Computed values

Q: What does ωB97M-V//ωB97X-D3(BJ) give for the gas-phase ion-pair formation e⁻ + CoCp(CO)(py) → CoCp(py)⁻ + CO⁺ + e⁻ (py: pyridine) (remark: not checked against measurements; the double hybrid and the other functionals disagree; a ground state's spin is unsure; spin-contaminated)?
A: The thermodynamic threshold energy at 0 K is 14.60 eV.

Task: estimate the PBEsol on HSE06 geometries result for a C substitutional on Al adjacent to a F substitutional on O in alpha-Al₂O₃ [R-3c, no. 167] (charge +1, spin 1/2, about C1 symmetry, nucleus: O with 1 C at 1.39 Å and 3 Al at 1.97 to 2.16 Å, 1.39 Å from the atom with the most spin).
Answer: Fermi contact hyperfine coupling a_iso of ¹⁷O -11.3 MHz, ¹⁷O dipolar hyperfine coupling T (A∥ = a_iso + 2T) -13.8 MHz, eQV_zz/h at the ¹⁷O nucleus -8.57 MHz and N↑ − N↓ in the atom's Voronoi cell 0.076 electrons

Q: What does DFT (LDA) give for polar orthorhombic (Pca21) Hf0.5Zr0.5O2 with Y on 6.25% of the cation sites and Ta on 6.25% of the cation sites ((001) film at 0% biaxial strain, one quasi-random Hf14Zr14Y2Ta2O64 cell, lowest unconstrained path found for polarization reversal in 32 formula units) (remark: not checked against measurements)?
A: The activation barrier for ferroelectric switching is 35.9 meV per formula unit.

Task: estimate the PBEsol + Kubo-Greenwood result for amorphous Mo60N15O25 (melt-quenched, atoms at rest) (remark: the same calculation in r2SCAN missed its lab check on glasses; a learned potential made the glass).
Answer: residual dc resistivity 231 μΩ cm

Task: estimate the r2SCAN+rVV10 result for a single Co adatom on Mo(110) with Cu in a quarter of its top layer (remark: functionals disagree on its spin; the added element's arrangement is assumed).
Answer: d(ad–Cu), shortest, most stable site 2.35 Å, adatom height at the lowest-energy site, relative to the outermost atom of the clean surface 1.56 Å, atoms-in-molecules (AIM) charge at the lowest-energy site -0.19 e and adatom spin moment magnitude (Hirshfeld) at the preferred adsorption site 1.97 μB

Task: estimate the r2SCAN ΔSCF on r2SCAN+rVV10 geometries result for an F atom (bonded to 2 Hf of the surface) of reacted HF (split into F (on Hf) and H (on Cl)) on chlorinated m-HfO₂(-111) with 2.3 terminal Cl per nm² plus 6.9 bridging Cl per nm² (coverage 0.76 per nm²) (remark: not checked against measurements; other products may be lower).
Answer: chemical shift ΔEb of the fluorine 1s binding energy relative to fluorine bonded to hydrogen in HF vapour -3.07 eV, initial-state component of the F 1s binding energy shift with respect to F bound to H in gaseous HF 0.92 eV and final-state effect on the F 1s core-electron binding energy shift from F bonded to H in gaseous HF -3.99 eV

Task: estimate the LAK on r2SCAN geometries result for an O atom (bonded to 3 In and 1 Ga; 3.62 Å from the defect) at interstitial H (charge +1; as a hydroxyl; nearest metals Ga at 2.3 Å, In at 2.7 Å, In at 2.7 Å, In at 2.9 Å and In at 2.9 Å) in a-InGaZnO (In:Ga:Zn = 3:1:2) (remark: such values missed their lab check; a learned potential made the glass; includes a lasting rearrangement of the glass).
Answer: C_Q (e²qQ/h) of ¹⁷O 1.55 MHz

Q: What does r2SCAN with half a core hole give for an O atom (of a hydroxyl; neighbours Zn at 1.95 Å (which has 4 O), Zn at 2.07 Å (4 O), Zn at 2.17 Å (4 O); H at 1.011 Å; 1.01 Å from the defect) at interstitial H (charge +1; as a hydroxyl; nearest metals Zn at 2.3 Å, Zn at 2.4 Å, Zn at 2.8 Å, Zn at 2.8 Å and Zn at 2.8 Å) in amorphous In-Zn mixed oxide with a molar In-to-Zn ratio of 1:5 (1 eV broadening, energy scale calibrated to ZnO's measured peak) (remark: such values missed their lab check; a learned potential made the glass)?
A: The O K-edge absorption threshold (taken at a cross-section of 0.25 Mb) is 533.32 eV, the O K-edge absorption centroid position in the 528–548 eV window is 540.15 eV, the O K-edge NEXAFS peak position (1st of 2) is 535.5 eV and the O K-edge absorption peak energy (2nd of 2 peaks) is 540.2 eV.

Task: estimate the RPBE//r2SCAN+rVV10 result for the etch step F2(g) → 2 F (each on 1 Si) (F2 breaking its F-F bond) on bare Si(111), with adatoms and rest atoms (2×2) (1.54 nm² cell) (remark: not checked against measurements).
Answer: reaction energy referenced to the separated reactants -8.71 eV

Q: What does rev-vdW-DF2 give for substitutional Si on the W site next to Se vacancy in freestanding 2H-WSe₂ monolayer (remark: not checked against measurements)?
A: The formation energy when neutral (from diamond-structure Si, bcc W and solid Se) is 4.85 eV.

Task: estimate the r2SCAN+rVV10 result for a free-standing (001) slab of polar orthorhombic (Pca21) ZrO₂ with 6 cation layers (polar axis c, 1×2 cell, with 2 × (OH⁻ added on the positive face and H⁺ added on the negative face), doped with 2 In for Zr and 1 O vacancy per 53 Å² cell, dopants in the outermost cation layer at the polarization's negative face) (remark: not checked against measurements).
Answer: average effective coordination number (ECN) of indium atoms 4.9, average bond length d_avg at the In site 2.117 Å, average Bader charge of In 1.92 e, shortest interatomic distance d(In–In) 3.72 Å, d_min(In–V_O) 2.21 Å and mean change of the bond vectors well away from the dopants 0.01 Å

Q: What does HSE06 ΔSCF on r2SCAN+rVV10 geometries give for an F atom (bonded to S; one of 5 alike) of intact adsorbed SF6 on monoclinic ZrO₂(-111) hydroxylated to 4.5 bridged OH groups/nm² (coverage 0.75 per nm²) (remark: its lab check passed, but had no case like this; less sure, as electrons probably drifted into a level that the hole pulls down)?
A: The F 1s binding energy (referenced to the vacuum level of the adsorbate-free surface, calibrated to one measured line) is 693.99 eV.

Task: estimate the r2SCAN+rVV10 result for the reaction Ga-O + H2S → Ga-SH + H-O of one molecule with one Ga-O bond in amorphous-phase Ga₂O₃ (mean over 3 typical bonds) (remark: this method missed its lab check on reaction energies; a learned potential made the glass; the search is unsure in glasses with a metal; many such bonds gave no path; at some sites the attacked bond doesn't fully break; at some sites it includes a lasting rearrangement of the glass).
Answer: energy of the product minus that of the free molecule plus the empty glass 1.28 eV

Task: estimate the harmonic transition-state theory on rev-vdW-DF2 result for the surface reaction HCOOH* → HCO* + OH* on Ru(10-15) precovered with 1.8 (Cp)/nm² (1.69 nm² cell) (remark: this method missed its lab check on clean surfaces' barriers).
Answer: log10(k1/s⁻¹), forward step, T = 200 °C 9.2, log10(k1/s⁻¹), forward step, T = 300 °C 9.9, log10(k1/s⁻¹), forward step, T = 400 °C 10.4 and base-10 logarithm of the per-site reverse rate constant in s⁻¹ at 300 °C and unit coverages -1.2

Q: What does optB88-vdW//rev-vdW-DF2 give for CH₃C(CH₃)NC(CH₃)NCH(CH₂)CH₂(ads) → CH₃C(CH₂)NC(CH₃)NCH(CH₂)CH₂(ads) + H(ads) on Al-terminated NiAl(100) (remark: not checked against measurements)?
A: The energy change of the surface reaction, each species adsorbed on its own is -0.34 eV.

Q: What does DFT-r2SCAN give for a B substitutional on Ga adjacent to a B substitutional on Ga in GaN (charge +1, C1 symmetry, local vibrational mode: the 4th highest of 13 found about its light atoms) (remark: further local modes may be missing)?
A: The proportion of the vibrational mode's kinetic energy carried by an N neighbour 1.65 Å away from the B of the defect (lesser share of 2 such neighbours) is 0.04, the proportion of the vibrational mode's kinetic energy carried by an N neighbour 1.52 Å away from the B of the defect (lesser share of 2 such neighbours) is 0.04 and the angle of the vibration direction to the c-axis for the defect's boron atom with the greater distance to its nearest nitrogen neighbor is 68 °.

Q: What does r2SCAN+rVV10 give for the rock-salt phase of ZnO containing 4.17 at.% Na (cation basis) with a compensating O-site vacancy fraction of 2.08% (stress-free, one quasi-random Zn46Na2O47 cell) (remark: the same calculation in HSE06 missed its lab check)?
A: The calculated band gap (counting any defect levels) is 1.3 eV.

Q: What does HISS give for an O vacancy with 2 H atoms added near the interface between amorphous SiO₂ and β-Ga₂O₃(-201) (1.0 Å into the β-Ga2O3 from interface 1) (remark: one site in one model; not checked against measurements)?
A: The total binding energy with respect to 2 isolated H atoms (positive = stable), with the charge state held at +1 is 5.88 eV, the total binding energy with respect to 2 isolated H atoms (positive = stable), with the charge state held at 0 is 4.86 eV and the binding energy (positive if bound) relative to 2 free H atoms (Fermi level at the CBM of β-Ga2O3) is 4.86 eV.

Task: estimate the G0W0@ωB97X-D3(BJ)//ωB97X-D3(BJ) result for gaseous TaCl4(SMe) (name: tetrachloro(methanethiolato)tantalum) (remark: not checked against measurements).
Answer: binding energy of occupied level 1 counted down from the HOMO, degenerate levels counted once 10.0 eV, binding energy of occupied level 2 counted down from the HOMO, degenerate levels counted once 10.8 eV, binding energy of occupied level 3 counted down from the HOMO, degenerate levels counted once 11.4 eV, binding energy of occupied level 4 counted down from the HOMO, degenerate levels counted once 11.7 eV, binding energy of occupied level 5 counted down from the HOMO, degenerate levels counted once 12.4 eV and binding energy of occupied level 6 counted down from the HOMO, degenerate levels counted once 12.6 eV

Q: What does RPBE on rescaled r2SCAN geometries give for an unsupported 0.59-nm-thick nanosheet with (101) faces, made of tetragonal MoSi₂ [I4/mmm, no. 139] (6 atomic layers, both faces Si-terminated and cut 0.99 Å above the next Mo layer, with 7.4 N atoms/nm² adsorbed in an ordered layer on the top face) (remark: partly reconstructed from the ideal cut; functionals differ widely on its moments)?
A: The density of states at the Fermi energy per conductor atom is 0.628 states/(eV atom).

Task: estimate the rev-vdW-DF2//r2SCAN+rVV10 result for the ligand transfer F* + SiHCl(CH3)2 → Cl* + SiHF(CH3)2, which hands Cl to a top Al atom (originally bonded to 5 F) on α-AlF₃ (11-20) (1.39 nm² cell) (remark: r2SCAN+rVV10 missed its lab check on barriers; a lower path may exist).
Answer: barrier height measured from the adsorbed state 0.77 eV, ETS − E_separated reactants -0.12 eV and barrier for the reverse step, starting from the adsorbed products 0.43 eV

Task: estimate the r2SCAN+rVV10 result for a freestanding HfO₂ membrane with (001) faces and 6 cation layers, derived from the monoclinic P21/c polymorph (2×1 cell, bare, doped with 1 Al for Hf and 1 interstitial H per 53 Å² cell, dopants in the outermost cation layer) (remark: not checked against measurements).
Answer: mean Δ bond vector, doped vs undoped, in cation layer 1 from the dopant-side face 0.46 Å, mean Δ bond vector, doped vs undoped, in cation layer 2 from the dopant-side face 0.19 Å, mean Δ bond vector, doped vs undoped, in cation layer 3 from the dopant-side face 0.05 Å, mean Δ bond vector, doped vs undoped, in cation layer 4 from the dopant-side face 0.02 Å, mean Δ bond vector, doped vs undoped, in cation layer 5 from the dopant-side face 0.01 Å and mean Δ bond vector, doped vs undoped, in cation layer 6 from the dopant-side face 0.01 Å

Task: estimate the rev-vdW-DF2 result for SiOC(CF₃)(CHC(CF₃)(O)) on Ir(100) (remark: some starts fell apart, so it may be short-lived).
Answer: longest C-F bond length in the adsorbate 1.36 Å

Task: estimate the optB88-vdW on rev-vdW-DF2 geometries result for an ordered monolayer of the phosphonic acid C8H19O3P (R-PO(OH)2 → RPO3H* + ½ H2, R = octyl) on clean TiC(100) (3.06 molecules per nm², 2 per cell) (remark: this kind of calculation missed its lab check; such changes were mostly too negative; noisy by about 0.05 eV).
Answer: change in work function after coating (Δφ) -0.20 eV

Task: estimate the r2SCAN+rVV10//rev-vdW-DF2 result for HI adsorbed on the I-precovered (6.0 nm⁻²), Al/Sc-terminated Al₃Sc(111) surface (1.16 nm² cell) (remark: the same calculation in rev-vdW-DF2 missed its lab check on clean surfaces; it binds differently on the clean surface).
Answer: change in adsorption energy relative to the clean surface (positive = weaker binding) 0.26 eV

Q: What does HSE06 on r2SCAN geometries give for an In atom (neighbours O at 2.06, 2.09, 2.20 and 2.28 Å; H at 1.78 Å; nearest metal Ga at 3.04 Å; 1.78 Å from the defect) at an O vacancy with one H 3.9 Å away (charge -1; as H on metal; the missing O was bonded to 1 In and 2 Ga; the metals nearest to the vacant site are In at 1.4 Å, Ga at 1.7 Å, Zn at 2.2 Å, Ga at 2.8 Å and Zn at 3.6 Å) in a-InGaZnO (In:Ga:Zn = 1:2:1) (remark: such values missed their lab check, which had only other elements; a learned potential made the glass; metals trap two of the electrons, and in HSE06 such forms are almost never as stable as charge +1)?
A: The C_Q (e²qQ/h) of ¹¹⁵In is -355 MHz and the asymmetry parameter of the nuclear quadrupole interaction is 0.87.

Task: estimate the HISS result for Mg on Si's site next to P on Si's site in α-quartz SiO2 [P3221] (net spin 1 μB at charge 0 and 0 μB at charge -1) (remark: the carrier changes its orbital on the way; such barriers missed their lab check, and real ones can be far lower).
Answer: Marcus hole-capture barrier, q = -1 0.31 eV

Task: estimate the DFT-r2SCAN result for interstitial Cl in Ti5Si3 [P63/mcm] (under 1 bar of Cl2, if no compound forms) (remark: not checked against measurements; beyond the dilute limit, so only a formal value).
Answer: log10 of the equilibrium concentration of dissolved Cl in atoms per host atom at 100 °C 17.5, log10 of the equilibrium concentration of dissolved Cl in atoms per host atom at 400 °C 7.2 and log10 of the equilibrium concentration of dissolved Cl in atoms per host atom at 800 °C 2.4

Task: estimate the HSE06+D3(BJ) result for an O vacancy near the interface of amorphous Al2O3 on monolayer WSe2 (4.9 Å into the amorphous Al2O3 from interface 2, at a site bonded to 3 Al, Fermi level at the VBM of monolayer WSe2, against O2 molecules) (remark: one site in one model; not converged with the cell's size; a lower structure may be missing; not checked against measurements).
Answer: ΔEf, charge state +2 3.34 eV

Task: estimate the DFT-HSE06 result for a Sc substitutional on Si adjacent to a Sc substitutional on Si in 4H-CSi [P6₃mc, no. 186] (on the quasi-cubic site of Si and the quasi-cubic site of Si, net spin 1 μB at charge -1 and 0 μB at charge -2) (remark: the pair isn't bound at some charges; such barriers missed their lab check, and real ones can be far lower).
Answer: electron capture barrier Eb (classical, CCD, initial charge state q = -1) 2.12 eV, Marcus barrier for electron capture in charge state -1 2.46 eV and Marcus hole-capture barrier, q = -2 0.23 eV

Q: What does r2SCAN on HSE06 geometries give for P on Si's site next to Ti on Hf's site in HfSiO4 [I41/amd] (charge -2, spin 1/2, about C1 symmetry, nucleus: Ti with 7 O at 2.05 to 2.55 Å, part of the defect and with the most spin) (remark: not checked against measurements)?
A: The ⁴⁷Ti quadrupolar coupling constant is -40.4 MHz.

Q: What does HSE06-D3//r2SCAN+rVV10 give for β-Si₃N₄(0001) with 6.0 Si-H and 6.0 NH per nm² and adsorbed O₃ (coverage 0.67 per nm², intact) (remark: not checked against measurements; the gap nearly closes, so it's sensitive to the cell and method; at best metastable, as a reacted form is lower in r2SCAN+rVV10)?
A: The adsorption energy (negative if bound) is -0.21 eV.